Calculated properties

We ran transition-state theory on rev-vdW-DF2//r2SCAN+rVV10 on the reaction butanal → C4H8O(H)* (in which the surface's Si-H bond parts, with what it took from the surface in brackets) on Si(100) (2×1) reconstructed surface with every dimer atom capped by one H (A = 1.18 nm², P = 10 Pa) (remark: this method missed its lab check on sticking probabilities; with estimated vibrations) and found that its log₁₀ of the net reaction rate per surface site (s⁻¹) at 150 °C, side reactions ignored is -11.2, its log₁₀ of the net reaction rate per surface site (s⁻¹) at 250 °C, side reactions ignored is -9.2, its log₁₀ of the net reaction rate per surface site (s⁻¹) at 350 °C, side reactions ignored is -7.9 and its log₁₀ of the net reaction rate per surface site (s⁻¹) at 450 °C, side reactions ignored is -6.9. We ran scalar-relativistic MP2 on the Zn–Hg pair (neutral atoms, isolated) (collision: head-on, energy: CM frame, electronic state: lowest found) (remark: not checked against measurements) and found that its distance of closest approach r_0 at E = 1 eV is 2.223 angstrom, its distance of closest approach r_0 at E = 3 eV is 1.971 angstrom, its distance of closest approach r_0 at E = 10 eV is 1.688 angstrom, its distance of closest approach r_0 at E = 30 eV is 1.432 angstrom, its distance of closest approach r_0 at E = 100 eV is 1.156 angstrom and its distance of closest approach r_0 at E = 300 eV is 0.909 angstrom. We ran r2SCAN+rVV10 on tetragonal (P42/nmc) Hf0.5Zr0.5O2 with Ba on 3.12% of the cation sites and compensating vacancies on 1.56% of the O sites (clamped to the polar phase's (111) plane at +1% biaxial strain, in its own lowest orientation, one quasi-random Zr16Hf15BaO63 cell) (remark: the tetragonal cell is distorted, and is tetragonal only on average) and found that its volumetric mass density is 8.053 g/cm^3 and its effective polar vibrational mode frequency is 242 1/cm. When the gas-phase dissociative electron attachment e⁻ + Si(O)HMe → Si(O)H + CH3⁻ is calculated with B2GP-PLYP-D3(BJ)//ωB97X-D3(BJ) (remark: not checked against measurements), the thermodynamic threshold energy at 0 K is 3.56 eV. We ran harmonic transition-state theory on r2SCAN+rVV10//rev-vdW-DF2 on the decomposition of surface-bound IrF₅ to surface-bound IrF₄ and fluorine adatom on Ir(111) (remark: the same calculation in rev-vdW-DF2 missed its lab check on barriers; further bonds break past the saddle) and found that its log10(k_1/s⁻¹), forward step, T = 200 °C is 7.7, its log10(k_1/s⁻¹), forward step, T = 300 °C is 8.6, its log10(k_1/s⁻¹), forward step, T = 400 °C is 9.3 and its log10 of the reverse rate coefficient in s⁻¹ per surface site at 300 °C, for unit coverages of the reacting species is 6.3. We ran r2SCAN on W (Im-3m) (constant hydrostatic P = −2 GPa, tension ∥ [111], other σ_ij relaxed, σ and ε referenced to the state under P alone) and found that its volume change at 15% tensile strain is 6.3 %, its volume change at 17.5% tensile strain is 7.5 %, its volume change at 20% tensile strain is 8.7 %, its volume change at 22.5% tensile strain is 9.9 %, its volume change at 25% tensile strain is 11.0 % and its volume change at 27.5% tensile strain is 11.8 %. We ran ωB97M-V//ωB97X-D3(BJ) on the gas-phase dissociation As(NMe2)2⁺ → As(NMe2)⁺ + NMe2 (remark: not checked against measurements) and found that its reaction energy for dissociation at 0 K is 3.31 eV. When a substitutional Mo impurity at the In site (Mo(In)) in zinc-blende AsIn (F-43m) is calculated with DD-RSH-CAM (remark: a further charge may be stable; this method missed its lab check), the q_max (stable charge states) is 1 e and the lowest charge state that is stable is 0.00 e. We ran PBEsol ΔSCF on r2SCAN geometries on an O atom (bonded to 4 Ti at 2.00 to 2.31 Å; 0.3 Å from the defect's centre; 0.3 Å into the electrode from the electrode's outer plane) at an N vacancy (in the electrode's outer plane) in a stack of TiN(001)/m-HfO₂(010)/TiN(001) stack with 7.5 extra O atoms per nm² (remark: atoms' shifts narrowly missed their lab check; one small model of the interface; includes a wider rearrangement of the stack; atoms move off their sites) and found that its oxygen 1s photoelectron binding energy E_b below the Fermi level, calibrated to one experimental reference line is 530.30 eV. We ran ωB97X-D3(BJ) on the gas-phase reaction Hf(CH3)2Cp2 + cyclo[OSiH2OSiH2] → Hf(OSiH2OSiH2(cyclo[CHCHCHCHCH]))(CH3)2Cp (second reactant: a molecular model of a siloxane ring of two Si; surface modeled: silica) and found that its internuclear distance R(Hf-C) of the ruptured bond in the reaction product is 4.14 angstrom, its Mayer bond order of the broken Hf-C bond in the product is 0.02, its r(Hf–O) for the bond formed in the product is 1.96 angstrom, its Mayer bond order between the newly bonded Hf and O atoms in the product is 0.94, its r(Si–C) for the bond formed in the product is 1.89 angstrom and its Mayer bond order between the newly bonded Si and C atoms in the product is 0.91. When pseudomorphic Ru on Nb(100) (3 monolayers) is calculated with r2SCAN+rVV10, the E_vac − E_F is 4.19 eV, the minimum interatomic distance between the first monolayer and substrate Nb is 2.72 angstrom, the net Bader charge per atom of the first layer is -0.63 e, the unsigned Hirshfeld spin moment per atom in the outermost layer is 0.99 μB and the surface d-band center vs. E_F, top layer is -1.37 eV. We ran PBEsol on the band of the bend of SiH bonded to two Cl and Si (the higher in wavenumber of 2 such; one mode per cell) at the reacting site after the step SiH2Cl2(g) → SiHCl2* + H* (at the two atoms of one dimer (bare Si and bare Si)) on clean Si0.25Ge0.75(001)-2×1 (in-plane cell area of 2.5 nm²) (remark: not checked against measurements; the product may have lower forms) and found that its infrared intensity per cell for polarization perpendicular to the surface is 0.4 km/mol.